Simulation summary

GGA-PBE predicts that the β-CoAl(110) surface (12.0 Å film) (remark: doubtful: it includes the strain energy of another functional's geometry) has an E_surf of 2.1 J m-2. In the lab, the (110) surface of InP (F-43m) shows a surface energy of 0.86 J/m² (single crystal, (110) face, indentation bend fracture). MACE-MPA-0+D3(BJ) (machine-learned potential) gives the zinc-blende InP(110) surface (F4̄3m) (6.3 Å film) an E_surf of 0.8 J m-2. GGA-PBEsol predicts that the ordered Hg₀.₈Zn₀.₂Te(112̄0) surface (R3m) (9.1 Å film) has an E_surf of 0.2 J m-2. GGA-PBE predicts that the TiGeSi(100) surface (Fdd2) (3.7 Å film) has an E_surf of 1.6 J m-2. optB88-vdW gives the RhSn(001) surface (P2₁3) (7.6 Å film) (remark: doubtful: it includes the strain energy of another functional's geometry) an E_surf of 0.9 J m-2. GGA-PBE predicts that the alpha-Nb₂C(100) surface (Pnma) (5.4 Å film) (remark: doubtful: it includes the strain energy of another functional's geometry) has an E_surf of 3.1 J m-2. DFT-LDA gives the KIn₄(100) surface (I4/mmm) (4.9 Å film) (remark: doubtful: it includes the strain energy of another functional's geometry) an E_surf of 0.5 J m-2. GGA-PBEsol predicts that the (11-20) surface of NaSbTe2 (R-3m) (10.9 Å film) has an E_surf of 0.4 J m-2. Tersoff (force field) predicts that the cubic GaN(110) surface (11.1 Å film) has an E_surf of 2.0 J m-2. AM05 gives the VNiSi(110) surface (F4̄3m) (3.8 Å film) (remark: doubtful: it includes the strain energy of another functional's geometry) an E_surf of 2.4 J m-2. As measured, Fe (γ, Fm-3m) has a mean surface energy of 2.15 J/m² (high temperature, near melting point). MEAM (force field) gives the fcc Fe(001) surface (Fm3̄m) (3.5 Å film) (remark: not the ground state) an E_surf of 2.3 J m-2. GGA-PBEsol gives the RuCuAl₄(100) surface (I422) (5.9 Å film) an E_surf of 1.9 J m-2. CHGNet 0.3.0 (machine-learned potential) predicts that the (001) surface of rutile MnF2 (P42/mnm) (8.3 Å film) (remark: not the ground state) has an E_surf of 0.5 J m-2. SevenNet-0 (machine-learned potential) predicts that the (100) surface of Mg2SnO4 (Pbam) (7.8 Å film) has an E_surf of 1.4 J m-2. Experimentally, Ag (Fm-3m) has a mean surface energy of 1.14 J/m² (crystal-vapor). SCC-DFTB (tight binding) predicts that the (0001) surface of 4H-Ag (P63/mmc) (11.7 Å film) has an E_surf of 1.1 J m-2. DFT-LDA gives the PbBi(001) surface (Fm3̄m) (12.8 Å film) (remark: doubtful: it includes the strain energy of another functional's geometry) an E_surf of 0.4 J m-2. rev-vdW-DF2 gives the delta′-Ti₂N(001) surface (8.8 Å film) (remark: doubtful: it includes the strain energy of another functional's geometry) an E_surf of 2.2 J m-2. MS2 gives the ordered SrCaSi₀.₅Ge₀.₅(100) surface (Pmn2₁) (9.8 Å film) (remark: doubtful: it includes the strain energy of another functional's geometry) an E_surf of 0.8 J m-2. revPBE gives the Au₃Bi(001) surface (Pmmn) (12.3 Å film) (remark: doubtful: it includes the strain energy of another functional's geometry) an E_surf of 0.2 J m-2. BLYP gives the ordered Zr₀.₂Ti₀.₈N(100) surface (C2/m) (4.4 Å film) (remark: doubtful: it includes the strain energy of another functional's geometry) an E_surf of 2.4 J m-2. GGA-PBE predicts that the (110) surface of rock-salt PbSe (Fm-3m) (8.8 Å film) has an E_surf of 0.2 J m-2. GGA-PBE predicts that the La₂CCl(112̄0) surface (R3̄m) (3.8 Å film) (remark: doubtful: it includes the strain energy of another functional's geometry) has an E_surf of 0.8 J m-2. PET-OMat-S+D3(BJ) (machine-learned potential) predicts that the (100) surface of NbP (I41md) (5.0 Å film) has an E_surf of 3.3 J m-2. GGA-PBE predicts that the ordered Ga₀.₅Al₀.₅Sb(112̄0) surface (R3m) (6.6 Å film) has an E_surf of 0.5 J m-2. MEAM (force field) predicts that the CoCu(001) surface (P2/m) (6.1 Å film) has an E_surf of 1.4 J m-2. r²SCAN gives the half-Heusler NbFeSb(110) surface (8.4 Å film) (remark: doubtful) an E_surf of 2.1 J m-2. GGA-PBE gives the (100) surface of NbWSi4 (C2/m) (12.1 Å film) an E_surf of 2.1 J m-2. GGA-PBEsol predicts that the AlCu(110) surface (P4/mmm) (7.9 Å film) has an E_surf of 1.3 J m-2. SevenNet-l3i5 (machine-learned potential) gives the B₂AlAsSb₂(112̄0) surface (P3m1) (7.6 Å film) an E_surf of 0.8 J m-2. GGA-PBE predicts that the ordered Sc₀.₅Al₀.₅N(001) surface (I4₁/amd) (6.3 Å film) (remark: doubtful: it includes the strain energy of another functional's geometry) has an E_surf of 1.4 J m-2. GGA-PBE predicts that the WGeSi(110) surface (I4mm) (9.2 Å film) (remark: doubtful: it includes the strain energy of another functional's geometry) has an E_surf of 1.9 J m-2. GGA-PBE predicts that the (010) surface of LuTaO4 (Pc) (5.1 Å film) has an E_surf of 0.7 J m-2.